Computed values

We ran PBEsol ΔSCF on r2SCAN+rVV10 geometries on an I atom (no bond to the surface; accepting 3 H bonds from O) of reacted SiI4 (split into I3Si (on O) and I (with no bond to the surface)) on amorphous Al₂O₃ with 7.2 OH groups/nm² (coverage 0.90 × 10¹⁴ cm⁻²) (remark: not checked against measurements; one small patch, and a learned potential made the glass; the surface is metastable, as it has a lower form; other products may be lower) and found that its ΔBE(I 3d5/2) vs. I bonded to Si in SiI₄(g) is -2.81 eV. We ran RPBE ΔSCF on r2SCAN+rVV10 geometries on an I atom (bonded to 3 Ru of the surface) of reacted EtI (split into C2H5 (on Ru) and I (on Ru)) on clean Ru(0001) (coverage 0.99 × 10¹⁴ cm⁻²) (remark: not checked against measurements; other products may be lower) and found that its core-level I 3d5/2 binding-energy shift (relative to I bonded to C in gaseous EtI, after adding the adsorbate-free surface's work function) is -1.45 eV.